Crystal, Space group, Method, Remark, net magnetization [μB/atom]
monoclinic Mn(BF4)F, #15, r2SCAN+U, -, 0.00
GdCuAs2, I4/mmm, r²SCAN, -, 0.00
Na4Co3O8, P1, r²SCAN, the magnetic order is undecided, 0.00
SrCdFe2O6, P21, r²SCAN, -, 0.00
Na4NiOF4, Pmmn, r2SCAN+U, -, 0.00
monoclinic Mn2NH2, #12, r²SCAN, -, 0.00
EuCoAl3Si, Cmcm, r²SCAN, -, 0.00
Rh2Pd3In6, P4/mmm, PBE, -, 0.00
HfRh2B2, Cc, r²SCAN, -, 0.00
orthorhombic lithium yttrium fluoride, #63, PBE, -, 0.00
cubic Fr2TlAlF6, #225, r²SCAN, -, 0.00
monoclinic thallous oxalate, #14, r2SCAN+rVV10, -, 0.00
hexagonal LaPt5, #191, PBE, -, 0.00
orthorhombic CsBiCdTe3, #63, HSE06, -, 0.00
trigonal CsSrYCl6, #149, PBE, -, 0.00
cubic cesium dichloroiodate, #205, r2SCAN+rVV10, -, 0.00